Within MACE-MPA-0 (machine-learned potential), Ge4Ni2PdRu (Pm) (under biaxial strain of +0.5% in the (001) plane) is found to have a volume of 14.9 Å³/atom. Within PBE, MoSe8Ta2 (Cmmm) is found to have a volume of 29.9 Å³/atom.